First-principles data

non-crystalline SiO2 carrying 4.1 Si-CH3 terminations per nm² of surface, F atom (in a molecule with no bond to the surface; bonded to C; one of 3 alike) of intact adsorbed CF3COOH, at a coverage of 0.69/nm² | PBEsol ΔSCF on r²SCAN+rVV10 geometries (remark: not checked against measurements; one small patch, and a learned potential made the glass) | core-level F 1s binding-energy shift (relative to F bonded to C in gaseous CF3COOH) -1.22 eV
hydroxylated m-HfO2(-111) slab with 2.3 singly coordinated and 2.3 bridge-bonded OH groups per nm² of surface, F atom (bonded to H, and to Hf of the surface; donating an H bond to O) of intact adsorbed HF, at a coverage of 0.76/nm² | r²SCAN ΔSCF on r²SCAN+rVV10 geometries (remark: not checked against measurements; at best metastable, as a reacted form is lower) | core-level F 1s binding-energy shift (relative to F bonded to H in gaseous HF) -2.59 eV | initial-state part of the F 1s shift (relative to F bonded to H in gaseous HF) 0.35 eV | final-state (screening) part of the F 1s shift (relative to F bonded to H in gaseous HF) -2.94 eV
α-Al2O3, complex of F at the O position and N at the O position (FO–NO), charge 0, atom: F with 4 Al at 1.87 to 2.26 Å, part of the defect | PBEsol ΔSCF on r²SCAN geometries (remark: such values missed their lab check, which had only other elements) | core-level F 1s binding-energy shift (relative to F on O's site at charge +1) -0.65 eV
clean Ru(0001) surface, F atom (bonded to 3 Ru of the surface) of adsorbed atomic F, at a coverage of 0.99/nm² | PBEsol ΔSCF on r²SCAN+rVV10 geometries (remark: not checked against measurements) | core-level F 1s binding-energy shift (relative to F bonded to H in gaseous HF, after adding the adsorbate-free surface's work function) -5.83 eV
bare a-InGaZnO4 surface, F atom (bonded to Si, and to In of the surface) of intact adsorbed SiF4, at a coverage of 0.86/nm² | HSE06 ΔSCF on r²SCAN+rVV10 geometries (remark: not checked against measurements; one small patch, and a learned potential made the glass) | core-level F 1s binding-energy shift (relative to F bonded to Si in gaseous SiF4) -3.15 eV
0.5 ML O(3-fold hollow)/Mo(110)-(2×1), F atom (bonded to 3 Mo of the surface) of the adsorbed product of the step WF6 → WF5* + F*, at a coverage of 0.89/nm² | RPBE ΔSCF on r²SCAN+rVV10 geometries (remark: not checked against measurements; the product may have lower forms) | core-level F 1s binding-energy shift (relative to F bonded to W in gaseous WF6, after adding the adsorbate-free surface's work function) -3.91 eV